compound	symmetry	system	theory	remark	result
otherwise clean Si(001)-2×1 under −1.5% in-plane strain	-	reaction SiH2* → SiH* + H* (decomposition of an adsorbed fragment; the group's H moves to a surface Si atom that is two bonds from its site) bridging the two atoms of one dimer (Si and Si), cell cross-section 2.29 nm² parallel to the surface	r2SCAN+rVV10	-	d(H–Si) at the TS (bond formed) 1.66 Å; d(Si–H) at the TS (bond cleaved) 2.05 Å; minimum possible magnitude of the imaginary frequency at the saddle point 811 cm-1
Si0.5Ge0.5(100)-(2×1) with one H per dimer atom, after Br substitution of 3.3 H per nm²	-	reaction H(surface) + 1/2 Br2(g) → Br(surface) + 1/2 H2(g), simulation cell with a 1.23 nm² cross-section parallel to the surface	rev-vdW-DF2//r2SCAN+rVV10	r2SCAN+rVV10 missed its lab check on metals; one random arrangement of the alloy	average ΔE of reaction over the coverage range from zero to the present coverage -1.36 eV
adsorbed-state conversion of Ti(NH2)F4 into Ti(HF)(NH)F3 on (100)-oriented TiN with nitrogen/titanium surface termination	-	-	r2SCAN+rVV10//rev-vdW-DF2	the same calculation in rev-vdW-DF2 missed its lab check; no saddle, and the path may rise further	barrier along the proposed path, relative to the adsorbed reactant 1.75 eV
InP	-	In vacancy, q = -3, defect density 1×10²⁰ cm⁻³, without phonon-carrier scattering	PBEsol (partly with r2SCAN force constants) + T-matrix and Boltzmann transport	the same calculation in r2SCAN missed its lab check on dopants that give free carriers; the defect's scattering is probably a little low; the change in the bonds probably reaches beyond the atoms calculated; from a small supercell, whose images affect the defect strongly; a lower structure may have been missed; this charge state may not be the stable one	thermal conductivity (lattice part, 200 K) 15.9 W/mK; thermal conductivity (lattice part, 400 K) 9.96 W/mK; thermal conductivity (lattice part, 600 K) 7.39 W/mK
β-Si3N4(0001) with 6.0 OH/nm² and 6.0 NH/nm²	-	reaction O-H* + Hf(NMe2)4 → O-Hf(NMe2)3* + HNMe2 (Hf(NMe2)4 = tetrakis(dimethylamido)hafnium), cell footprint 1.50 nm²	optB88-vdW//r2SCAN+rVV10	not checked against measurements; the slab has a lower form	reaction energy from the separated reactants to the adsorbed products -2.01 eV; ΔE_rxn (separated reactants → separated products) -1.69 eV; desorption energy of the gaseous by-product 0.32 eV
niobium atom replacing molybdenum in a free-standing MoSi2N4 monolayer	-	-	HSE	such values missed their lab check	(0/-) CTL above the VBM 0.56 eV; (0/-) CTL below the CBM 1.72 eV; position of the 0/-1 defect transition level relative to E_vac -5.23 eV
amorphous SiO2 with 4.1 OH/nm²	-	(1-ethyl-1,4-cyclohexadiene)(ethylbenzene)ruthenium adsorbed on a full inhibitor layer of trimethoxy(propyl)silane (bound by Si(nPr)(OMe)3 + H* → SiC5H13O2* + CH4O; 2.8 per nm²), less one molecule per cell,, 1.45 nm² supercell, gas pressure 10 Pa	transition-state theory on optB88-vdW//r2SCAN+rVV10	not checked against measurements; one patch of a glass that a learned potential made; the slab has a lower form; with estimated vibrations	base-10 logarithm of the equilibrium fractional coverage of the intact adsorbate at 250 °C, without reactions -3.2
AlN(10-10) passivated with one NH2 group on every outermost Al and one H atom on every outermost N	-	band of the rock of CH3 bonded to Si (mixed with the rock of NH2 bonded to Al; the 2nd highest in wavenumber of 3 such; 2 modes per cell) at the reacting site after the step N-H* + SiMe3(NMe2) → N-SiMe3* + HNMe2, cell covering 0.9 square nanometres	r2SCAN+rVV10	not checked against measurements; the product may have lower forms	infrared intensity I⊥ (per cell, field perpendicular to the surface plane) 5.3 km/mol
gaseous Ni(EtCp)	-	name: (ethylcyclopentadienyl)nickel	ωB97M-V without VV10//ωB97X-D3(BJ)	-	electric dipole moment 2.23 D
cyclo[CCH(O)CH2CH2CCHCH2CH]_ad + O_ad → cyclo[CCH(O)CH2CH2CCHCHCH]_ad + OH_ad on the (111) surface of Rh	-	-	r2SCAN+rVV10//rev-vdW-DF2	the same calculation in rev-vdW-DF2 missed its lab check; the slab's lower magnetic state isn't used	energy barrier measured from the isolated adsorbed reactants 1.41 eV
wurtzite AlN co-doped with Mg (12.5% of cation sites) and Si (12.5% of cation sites)	-	stress-free, single Al36Mg6Si6N48 special quasirandom structure, lowest-barrier path found without constraints for polarization reversal in 48 formula units	DFT-LDA	not checked against measurements	polarization reversal barrier 78.5 meV per formula unit
Hf5ZnSb3	P63/mcm	r2SCAN structure	LAK	-	(ρ₀λ)_a, constant mean free path 27.5 ×10⁻¹⁶ Ω m²; (ρ₀λ)_c, constant mean free path 24.5 ×10⁻¹⁶ Ω m²; resistivity scaling figure of merit ρλ (constant-λ approximation, from orientation-averaged σ) 26.4 ×10⁻¹⁶ Ω m²